Crystal; Symmetry; Method; ρλ figure of merit along the worst transport axis [×10⁻¹⁶ Ω m²]
ordered LaGa0.8Al0.2; P4/mmm, No. 123; DFT-r2SCAN; 30.2